compound  symmetry  theory  Seebeck coefficient with 10²⁰ electrons per cm³ at 600 K from the bands alone [μV/K]  conductivity mass with 10²⁰ holes per cm³ at 600 K [mₑ]  Seebeck coefficient with 10²⁰ holes per cm³ at 600 K from the bands alone [μV/K]  ratio of the best axis's peak power factor with electrons at 600 K to the worst axis's at that doping  ratio of the best axis's peak power factor with holes at 600 K to the worst axis's at that doping  complexity factor with 10²⁰ electrons per cm³ at 600 K
WSi$_{2}$ (tungsten silicide)  P6$_{2}$22, no. 180  Boltzmann transport at a constant relaxation time (r2SCAN's bands fitted to HSE06's, with spin-orbit coupling)  -154  0.72  228  56.4  1.8  2.9